Calculated properties

## 1.56 at.% B-substituted Si (Fd-3m, impurity density 7.7×10²⁰ cm⁻³), ordered neutral dopants, r2SCAN lattice parameters of the pristine host, site symmetry -43m
DFT (r2SCAN) results
remark: not checked against measurements
mean nearest-neighbour distance of boron: 2.093 Å
B off-centering distance: 0.00 Å
avg. NN bond length of the replaced host atom (undoped): 2.357 Å

## GaAs (F-43m) at 6.25% B occupancy of the Ga site (1.4×10²¹ B atoms per cm³), ordered neutral dopants, r2SCAN lattice parameters of the pristine host, site symmetry -43m
DFT (r2SCAN) results
remark: not checked against measurements
mean nearest-neighbour distance of boron: 2.178 Å
B off-centering distance: 0.00 Å
avg. NN bond length of the replaced host atom (undoped): 2.454 Å